First-principles data

At the r2SCAN meta-GGA level, BaCd3Br8 in R-3m shows a r2SCAN-calculated gap in the absence of spin-orbit effects of 3.11 eV. At the r2SCAN meta-GGA level, ZnMoN2 in P6_3/mmc shows a r2SCAN-calculated gap in the absence of spin-orbit effects of 0.48 eV. According to r2SCAN meta-GGA, CuAl5Se8 in P-42m has a r2SCAN-calculated gap in the absence of spin-orbit effects of 1.60 eV. According to r2SCAN meta-GGA, Rb2NaCaBr5 in Cmc2_1 has a r2SCAN-calculated gap in the absence of spin-orbit effects of 4.83 eV.